Calculated properties

At the HISS level, a Ga dangling bond (backed by three N) with Si in place of the Ga near the interface of Si3N4 on the polar faces of GaN (0.6 Å deep in GaN, interface 1, Ga-face (0001) GaN/Si₃N₄) (remark: one site in one model; the defect moves or rebonds away from this site; a nearby site is lower; its depth differs with its charge; the same calculation in HSE06 missed its lab check) shows a transition level above valence band of GaN (+2/+1) of 2.42 eV.
At the TASK level, an N dangling bond (backed by three Ga) with S in place of the N near the interface of SiO2 on the polar faces of GaN (1.0 Å deep in GaN, interface 2, N-face (0001̄) GaN/SiO₂) (remark: one site in one model; one charge is only metastable; the same calculation in HSE06 missed its lab check) shows a transition level above valence band of GaN (+1/0) of -0.47 eV.